β-Si3N4 (10-10) surface without adsorbates, surface N atom (bonded to 3 Si; 2.0 Å below the adsorbate-free surface's top heavy atom; N-Si 1.74 to 1.77 Å) beside reacted HfCl4 (split into Cl2Hf (on N and Si) and 2 × Cl (on Si)), θ = 0.76 nm⁻² by PBEsol ΔSCF on r²SCAN+rVV10 geometries (remark: its lab check passed, but had no case like this; other products may be lower) => N 1s binding energy (referenced to the vacuum level of the adsorbate-free surface, calibrated to one measured line) 402.85 eV, EB(N 1s) − EB(substrate N 1s) -0.81 eV